Calculated properties

r2SCAN predicts that ScAuS2 (R-3m, rhombohedral) has a rms displacement along one axis at 298 K (Au) of 0.151 Å, a rms displacement along one axis at 298 K (Sc) of 0.107 Å and a rms displacement along one axis at 298 K (S) of 0.102 Å.

r²SCAN+rVV10 and r²SCAN predicts that MgSrBaAsP (Cmc2_1, orthorhombic) (remark: signs depend on the cell's orientation) has a piezoelectric strain coefficient (d15) of 2.2 pC/N, a piezoelectric strain coefficient (d24) of 11.2 pC/N, a piezoelectric strain coefficient (d31) of 0.8 pC/N, a piezoelectric strain coefficient (d32) of 13.5 pC/N and a piezoelectric strain coefficient (d33) of -20.9 pC/N.